Calculated properties

According to r²SCAN, PoO2 (space group Fm-3m) has a magnetization M of 0.00 μB/atom.
At the r²SCAN level, BaCO3 (space group Pmmn) shows a magnetization M of 0.00 μB/atom.
According to PBE, SrBiO2Br (space group Cmcm) has a magnetization M of 0.00 μB/atom.
According to PBE, Rb2NiAs2 (space group Cmcm) has a magnetization M of 0.00 μB/atom.
At the HSE06 level, ordered Mg0.5Hg0.5F2 (space group Cmmm) shows a magnetization M of 0.00 μB/atom.
At the r²SCAN level, PtZnGa (space group P42/mmc) shows a magnetization M of 0.00 μB/atom.
According to r2SCAN+U, Mn2VO6 (space group Pbcn) has a magnetization M of 0.78 μB/atom.
At the r²SCAN level, RhBi2 (space group Pa-3) shows a magnetization M of 0.00 μB/atom.
At the PBEsol level, TlV5S8 (space group C2/m) shows a magnetization M of 0.07 μB/atom.
According to r²SCAN, CaH(BH4) (space group Pmn21) has a magnetization M of 0.00 μB/atom.
At the r²SCAN level, Li2Cu3Al (space group R-3m) shows a magnetization M of 0.00 μB/atom.
At the PBE level, Zr2Co17 (space group R-3m) shows a magnetization M of 1.26 μB/atom.
According to r2SCAN+rVV10, Cs2TcNCl5 (space group I4mm) has a magnetization M of 0.00 μB/atom.
At the HSE06 level, chalcopyrite GaAs0.5P0.5 (space group I-42d) shows a magnetization M of 0.00 μB/atom.
According to LDA, K2Ba2W3O12 (space group P1) has a magnetization M of 0.00 μB/atom.
According to PBE, CuWPN4 (space group I-4) has a magnetization M of 0.00 μB/atom.